Simulation summary

When NaBaFe2F9 (P21/c) is calculated with r2SCAN+U, the ⟨V_Bader⟩(Na) is 8.9 Å^3, the ⟨V_Bader⟩(Ba) is 23.6 Å^3, the ⟨V_Bader⟩(Fe) is 7.2 Å^3 and the ⟨V_Bader⟩(F) is 14.2 Å^3.

When Sr6PdAg (P-31c) is calculated with r²SCAN, the ⟨V_Bader⟩(Sr) is 38.1 Å^3, the ⟨V_Bader⟩(Pd) is 65.8 Å^3 and the ⟨V_Bader⟩(Ag) is 69.1 Å^3.

We ran r2SCAN+rVV10 on C16H19BrO3 (P-1) and found that its ⟨V_Bader⟩(C) is 8.6 Å^3, its ⟨V_Bader⟩(H) is 6.8 Å^3, its ⟨V_Bader⟩(O) is 15.1 Å^3 and its ⟨V_Bader⟩(Br) is 36.0 Å^3.

We ran r²SCAN on Y2PS (P4/mmm) and found that its ⟨V_Bader⟩(Y) is 15.1 Å^3, its ⟨V_Bader⟩(P) is 30.4 Å^3 and its ⟨V_Bader⟩(S) is 27.3 Å^3.

We ran r²SCAN on LiEuLuS3 (C2/m) and found that its ⟨V_Bader⟩(Li) is 3.7 Å^3, its ⟨V_Bader⟩(Eu) is 19.7 Å^3, its ⟨V_Bader⟩(Lu) is 13.6 Å^3 and its ⟨V_Bader⟩(S) is 29.9 Å^3.

We ran r2SCAN+rVV10 on ordered Cs1.5K0.5Te (P-4m2) and found that its ⟨V_Bader⟩(Cs) is 43.3 Å^3, its ⟨V_Bader⟩(K) is 27.2 Å^3 and its ⟨V_Bader⟩(Te) is 68.3 Å^3.

When PbZrO3 (lead zirconium oxide) (Pnma) is calculated with r²SCAN, the ⟨V_Bader⟩(Pb) is 20.2 Å^3, the ⟨V_Bader⟩(Zr) is 9.9 Å^3 and the ⟨V_Bader⟩(O) is 13.5 Å^3.

We ran r²SCAN on AgSeF6 (P312) and found that its ⟨V_Bader⟩(Ag) is 18.0 Å^3, its ⟨V_Bader⟩(Se) is 8.1 Å^3 and its ⟨V_Bader⟩(F) is 15.0 Å^3.

When CoPtGe2 (P21/m) is calculated with r²SCAN, the ⟨V_Bader⟩(Co) is 11.7 Å^3, the ⟨V_Bader⟩(Pt) is 19.0 Å^3 and the ⟨V_Bader⟩(Ge) is 13.8 Å^3.

We ran r²SCAN on Zr2Ni3CuAl2 (P3m1) and found that its ⟨V_Bader⟩(Zr) is 13.7 Å^3, its ⟨V_Bader⟩(Ni) is 18.5 Å^3, its ⟨V_Bader⟩(Cu) is 17.5 Å^3 and its ⟨V_Bader⟩(Al) is 8.4 Å^3.

When LaCeO2I2 (P4mm) is calculated with r2SCAN+rVV10, the ⟨V_Bader⟩(La) is 19.9 Å^3, the ⟨V_Bader⟩(Ce) is 19.4 Å^3, the ⟨V_Bader⟩(O) is 13.2 Å^3 and the ⟨V_Bader⟩(I) is 44.9 Å^3.

When C4H6N4O8 (P-1) is calculated with r2SCAN+rVV10, the ⟨V_Bader⟩(C) is 7.5 Å^3, the ⟨V_Bader⟩(H) is 5.4 Å^3, the ⟨V_Bader⟩(O) is 15.4 Å^3 and the ⟨V_Bader⟩(N) is 6.0 Å^3.

When ScFe3Ge2 (P6/mmm) is calculated with r²SCAN, the ⟨V_Bader⟩(Sc) is 11.6 Å^3, the ⟨V_Bader⟩(Fe) is 14.0 Å^3 and the ⟨V_Bader⟩(Ge) is 16.8 Å^3.

We ran r2SCAN+rVV10 on MnNpSn2S5 (Cmc21) and found that its ⟨V_Bader⟩(Mn) is 13.5 Å^3, its ⟨V_Bader⟩(Np) is 19.1 Å^3, its ⟨V_Bader⟩(Sn) is 24.5 Å^3 and its ⟨V_Bader⟩(S) is 27.8 Å^3.

We ran r²SCAN on HfZr6Zn5 (Immm) and found that its ⟨V_Bader⟩(Hf) is 21.0 Å^3, its ⟨V_Bader⟩(Zr) is 17.7 Å^3 and its ⟨V_Bader⟩(Zn) is 20.5 Å^3.

We ran r2SCAN+rVV10 on K2TlHgBr5 (Cmc21) and found that its ⟨V_Bader⟩(K) is 22.5 Å^3, its ⟨V_Bader⟩(Tl) is 34.6 Å^3, its ⟨V_Bader⟩(Hg) is 21.9 Å^3 and its ⟨V_Bader⟩(Br) is 39.9 Å^3.